Simulation summary

| Crystal | Space group | Case | Method | Remark | Result | measured |
|---|---|---|---|---|---|---|
| Ta2Rh2Cu2Ni3Pt3 | R3m, no. 160 | 1 + 1 superlattice | r2SCAN meta-GGA | - | ΔHf -0.16 eV per atom | - |
| Ba4Mg3Cd | Im-3m, no. 229 | - | r²SCAN+SOC | - | ΔHf -0.12 eV per atom | - |
| YCu3P2 | P-3m1, no. 164 | - | DFT-LDA | - | ΔHf -0.64 eV per atom | - |
| NdPt2SiGe | I4mm | 1 + 1 superlattice | r2SCAN meta-GGA | - | density of states within about 0.4 eV of the Fermi energy 1.162 states/eV per atom; spin polarization near EF 47.33 %; largest local magnetic moment (spin contribution) 3.019 Bohr magnetons | - |
| CoPb2 | I4/mcm, no. 140 | - | SevenNet-0 (machine-learned potential) | - | Hill shear modulus 19.32 GPa; Young's modulus E in the Hill approximation 53.12 GPa; elastic constant C11 96.55 GPa; elastic constant C12 56.38 GPa; elastic constant C13 55.96 GPa; elastic constant C33 104.6 GPa | - |
| delafossite AgAlO2 | R-3m, no. 166 | - | HISS | - | effective mass of electrons 0.60 m0 | - |
| ZrTiNb4Cd2 | P-4m2, no. 115 | 1 + 1 superlattice | DFT (PBEsol) | - | ΔHf 0.09 eV per atom | - |
| MoWSiGe3 | Amm2, no. 38 | 1 + 1 superlattice | HSE06 hybrid DFT | - | density of states within about 0.4 eV of the Fermi energy 0.105 states/eV per atom; Hill shear modulus 176.3 GPa; Young's modulus E in the Hill approximation 410.4 GPa; max. Γ phonon freq. (computed cell) 361.4 cm-1; Voigt-Reuss-Hill Poisson ratio ν_VRH 0.164; isotropic aggregate VP 6.609 km/s | - |
| ZrTaV2Ge2 | P4mm, no. 99 | - | r2SCAN meta-GGA | - | crystallographic density Dx 9.006 g/cm^3; mean distance to the closest neighbouring atom 2.614 Å; a 3.644 Å; lattice parameter c 7.211 Å; avg. distance from Zr to its 5 NNs 2.714 Å | - |
| ScFeSiSe | C2/m, no. 12 | 2 + 2 superlattice | DFT (PBEsol) | - | magnetic moment per atom 0.43 μB per atom | - |
| L12 TiIr3 | Pm-3m | - | MACE-MPA-0 (machine-learned potential) | - | ΔHf -0.72 eV per atom | - |
| NiMoAs2 | P6_3/mmc, no. 194 | - | DFT (PBEsol) | - | density of states within about 0.4 eV of the Fermi energy 0.418 states/eV per atom | - |
| AgAl2S3Br | Cm, no. 8 | - | r2SCAN meta-GGA | - | ΔHf -1.09 eV per atom | - |
| Ca4AgAuN2 | Amm2, no. 38 | 1 + 1 superlattice | PET-OMAD-S (machine-learned potential) | - | Hill shear modulus 33.16 GPa; Young's modulus E in the Hill approximation 83.13 GPa; max. Γ phonon freq. (computed cell) 460.8 cm-1; Voigt-Reuss-Hill Poisson ratio ν_VRH 0.254; isotropic aggregate VP 4.354 km/s; S-wave velocity of the polycrystalline material 2.502 km/s | - |
| Ga2SbAs | P3m1, no. 156 | 1 + 1 superlattice | HSEsol | - | computed band gap 0.00 eV | GaAs0.5Sb0.5 (alloy, F-43m): band gap 0.81 eV |
| Ti2Ge | I4/mcm | - | DFT-LDA | doubtful: the average over energy may be far from the value at the Fermi level itself, and can even change the other way | density of states within about 0.4 eV of the Fermi energy 0.658 states/eV per atom | - |